Task: estimate the r2SCAN result for TlBa2Cd2V3O12 [#142].
Answer: net moment 0.00 μB/atom